At the PBEsol + Landauer transport level, Cl at the (11-22)[1-100] symmetric tilt boundary in hexagonal close-packed Ru (substituting for Ru, 4.23 solute atoms per nm²) (remark: the same calculation in r2SCAN missed its lab check on pure metals' clean boundaries; may not be converged) shows a ΔRA relative to the clean boundary of 0.272 fΩ m², an areal resistance of 0.666 fΩ m², a ⟨R⟩, average electron reflection probability of 52.6 % and a Landauer conductance per unit area of 0.7902 ×10¹⁵ S/m².